DFT results

With rev-vdW-DF2, we obtain for NH3 on TiN(111) covered by a full layer of O at the positions the next N atoms would take (coverage 1.08 per nm², intact) (remark: an idealized termination) a shortest bond from adsorbate N to surface Ti of 2.23 Å.
With r2SCAN+rVV10, we obtain for (3-aminopropyl)triethoxysilane adsorbed on hydroxylated anatase TiO2(001), with 4.7 terminal OH per nm² (coverage 0.78 per nm², intact) (remark: the real surface's reconstruction is left out) a shortest bond from adsorbate N to surface Ti of 2.25 Å, a shortest hydrogen bond (O-H···O, from the surface's H to the acceptor) of 1.72 Å, a largest change in Si-O bond length on adsorption of 0.036 Å, a largest change in C-O bond length on adsorption of 0.019 Å and a largest change in C-N bond length on adsorption of 0.017 Å.
With vdW-DF2, we obtain for the NH3/TiC(100) adsorption system with a bare substrate (coverage 0.82 per nm², intact) a shortest bond from adsorbate N to surface Ti of 2.36 Å.
With rev-vdW-DF2, we obtain for single-atom N adsorbate on the mixed Si+Ti termination of Ti5Si3(0001) (remark: the program warned about an electronic state) a shortest bond from adsorbate N to surface Ti of 1.90 Å.
With rev-vdW-DF2, we obtain for atomic N adsorbed on bare Ti(0001) (coverage 0.84 per nm²) (remark: the program warned about an electronic state) a shortest bond from adsorbate N to surface Ti of 1.90 Å.
Calculations on SiH3(NEt2) adsorbed on bare C54-TiSi2(001) (coverage 0.64 per nm², intact) with rev-vdW-DF2 (remark: the thin slab distorts; the surface is metastable, as it has a lower form; a bond of the surface opens) yield a shortest bond from adsorbate N to surface Ti of 2.16 Å.